{"formula": "Sb-doped 2H-MoSe2 (P63/mmc) with 2.08% of Se sites substituted (6.7×10²⁰ cm⁻³)", "case": "bulk layered crystal, periodic array of neutral dopants, at the undoped r2SCAN+rVV10 lattice, no spin-orbit coupling", "xc": "TASK on r2SCAN+rVV10 geometries", "remark": "not checked against measurements", "energy of the VBM above the Fermi level for the undoped host at the same hole concentration, assuming rigid bands [eV]": 0.305, "rigid-band density of states at the Fermi level of the undoped host at the same hole concentration [per eV per cm³]": 3.7e+21}
{"formula": "heavily doped SiGe (F-43m) with 3.12% substitution of Si by Be ([Be] = 7.3×10²⁰ cm⁻³)", "case": "ordered alloy, periodic array of neutral dopants, at the undoped r2SCAN lattice, no spin-orbit coupling", "xc": "r2SCAN meta-GGA", "remark": "not checked against measurements", "valence band maximum relative to the Fermi level in the undoped crystal with the same hole density and a uniform neutralising background [eV]": 0.447}
{"formula": "GaAlAs2 (P-4m2) with a substitutional Zn concentration of 3.4×10²⁰/cm³ (3.12% of Ga lattice sites)", "case": "ordered alloy, periodic array of neutral dopants, at the undoped r2SCAN lattice, no spin-orbit coupling", "xc": "r2SCAN meta-GGA", "remark": "not checked against measurements", "VBM position above EF [eV]": 0.118, "EC − EF [eV]": 1.551}
{"formula": "Si:Be (Fd-3m, [Be] = 3.9×10²⁰ cm⁻³, 0.781% of Si sites)", "case": "periodic array of neutral dopants, at the undoped r2SCAN lattice, no spin-orbit coupling", "xc": "r2SCAN meta-GGA", "remark": "not checked against measurements", "energy of the VBM above the Fermi level for the undoped host at the same hole concentration, assuming rigid bands [eV]": 0.257, "rigid-band density of states at the Fermi level of the undoped host at the same hole concentration [per eV per cm³]": 4.7e+21}